Task: estimate the RPBE ΔSCF on r²SCAN+rVV10 geometries result for a C atom (in C3CoO3; bonded to O and Co, and to Ti of the surface; one of 2 alike) of reacted Co(CO)3(NO) (split into C3CoO3 (on Si and Ti), N (on Si and Ti) and O (on Si and Ti)) on bare C54-TiSi2(001) (coverage 0.64 per nm²) (remark: not checked against measurements; the thin slab distorts; the surface is metastable, as it has a lower form; other products may be lower).
Answer: C 1s CLS with the bare substrate's work function added, vs. gaseous Co(CO)<sub>3</sub>(NO) (C site bonded to O and Co) -3.85 eV

Q: What does r²SCAN+rVV10 give for the Ta interstitial in ordered GeSe<sub>0.25</sub>S<sub>0.75</sub> (P-1) (atomically ordered alloy) (remark: this charge state isn't settled)?
A: The Bader charge on Ta for defect charge state q = -1 is 1.43 e and the Bader charge on Ta for defect charge state q = -2 is 1.37 e.

Task: estimate the r2SCAN meta-GGA result for cleavage along a (10-10) plane doped with Si at N sites in tantalum(III) nitride (P-6m2) (WC type, 2.95 Si nm⁻² or 1 per 4 2D primitive cells, neutral, cut at 1.70 Å plane spacing, N/Ta terminations, Si on the relaxed Ta-terminated side) (remark: r2SCAN probably overstates the clean faces' magnetism).
Answer: q<sub>Bader</sub>(Si) -0.84 e, nearest Si–Ta separation 2.615 Å and z(Si) − z(topmost host atom) 1.29 Å

Task: estimate the rev-vdW-DF2 result for the surface reaction BH<sub>3</sub>_ads → BH<sub>2</sub>_ads + H_ads on Mo(110) with 6.2 × 10¹⁴ cm⁻² of preadsorbed I (1.12 nm² of surface per periodic cell) (remark: this method missed its lab check on clean surfaces' barriers; any barrier to entering the layer is left out).
Answer: transition-state energy referenced to the vapour-phase reactant -1.86 eV

Task: estimate the TASK result for an O vacancy near the interface of amorphous La2O3 on amorphous SiO2 (0.3 Å into the amorphous SiO2 from interface 1, at a site bonded to 2 La + 1 Si) (remark: one site in one model; not converged with the cell's size; the same calculation in HSE06 missed its lab check).
Answer: effective U for charge state +1 -0.57 eV

Q: What does rev-vdW-DF2 with HSE06 band edges give for Gd on Mg's site in MgZnO2 (Pmc21) (an ordered alloy, with the pure elements as reservoirs) (remark: the guest's 4f shell is frozen; not checked against measurements)?
A: The formation energy with the Fermi level at midgap is -1.69 eV and the preferred defect charge q with the electron chemical potential at mid-gap is 1 e.

Task: estimate the harmonic transition-state theory on r²SCAN+rVV10//rev-vdW-DF2 result for the reaction Ni(CH2CHCH2)(Cp)* → Ni(Cp)* + CH2CHCH2* on Al/Ni-terminated NiAl(110) precovered with 22.4 Ni per nm² (0.94 nm² cell) (remark: the same calculation in rev-vdW-DF2 missed its lab check on clean surfaces' barriers; the surface itself rearranges; may include the slab's own magnetism; the layer rearranges into a higher form than its reference, and a lower one may exist; only an estimate, as no saddle converged; may be too fast, as any rise to the separated fragments isn't counted).
Answer: reactive sticking coefficient at 300 °C (log10) 0.0

Q: What does r²SCAN+rVV10 give for Si(111)-(2×2) adatom/rest-atom model + 7.8 HCl/nm² (adsorbed on the bare surface) (simulation cell with a 1.53 nm² cross-section parallel to the surface) (remark: a rebuilt layer, which a real surface needn't reach)?
A: The mean Bader charge before modification of surface Si bonded to 1 H of the added atoms is 0.09 e, the pre-modification average Si–Si back-bond distance (bonds that remain unbroken) at surface Si sites that bind 1 added H is 2.386 Å and the mean Si–Si back-bond length after modification, intact back bonds of surface Si bonded to 1 added H is 2.346 Å.

Task: estimate the LDA on r²SCAN+rVV10 geometries result for a free-standing (101) film of 6 cation layers cut from tetragonal (P42/nmc) Hf0.5Zr0.5O2 (indexed on a 3.6 × 3.6 × 5.2 Å cell, Hf and Zr in alternate planes, 1×2 cell, bare, doped with 2 Y for Hf and 1 O vacancy per 90 Å² cell, dopants in the second cation layer at the face with the lower vacuum level before doping) (remark: the same calculation in r2SCAN+rVV10 missed its lab check).
Answer: yttrium segregation energy with respect to the slab center (negative values favor segregation) -0.463 eV per Y

Task: estimate the rev-vdW-DF2 result for the surface reaction W(CH<sub>3</sub>)<sub>6</sub>_ad → W(CH<sub>2</sub>)(CH<sub>3</sub>)<sub>5</sub>_ad + H_ad on Si-terminated WSi<sub>2</sub>(112) (tetragonal phase) in the presence of 18.5 coadsorbed W per nm² (1.24 nm² of surface per periodic cell) (remark: this method missed its lab check on clean surfaces' barriers; the layer is metastable; only an estimate, as no saddle converged; further bonds break past the saddle).
Answer: transition-state energy referenced to the vapour-phase reactant -4.76 eV

Task: estimate the rev-vdW-DF2 result for a bilayer of GaSe-type Ga2SSe (S-Ga-Ga-Se from the bottom) on HfS2 in AbC BccB stacking (stacking notation starts at the bottom, capitals mark anions, common in-plane lattice imposed on the layers) (remark: not checked against measurements).
Answer: energy of the valence band top measured from the vacuum level above -6.031 eV and conduction band minimum relative to the top vacuum level -5.043 eV

Q: What does GGA-PBEsol give for C-doped antipolar Pbca Hf<sub>0.5</sub>Zr<sub>0.5</sub>O<sub>2</sub> (1.56% of anion sites) with charge-compensating vacancies on 1.56% of the O sites (unstressed, disorder represented by a single Hf<sub>16</sub>Zr<sub>16</sub>CO<sub>62</sub> quasirandom cell) (remark: not checked against measurements)?
A: The smallest pseudocubic lattice constant is 5.014 Å, the median of the three pseudocubic lattice parameters is 5.080 Å and the long-axis lattice parameter of the pseudocubic cell is 5.234 Å.